DFT results

Calculations on GeO6Si2 [#21] with GGA-PBE (remark: doubtful: the cell and its end members may not have kept one structure) yield an energy of mixing from SiO2 and GeO2 in the P6222 structure of 4.036 meV/atom.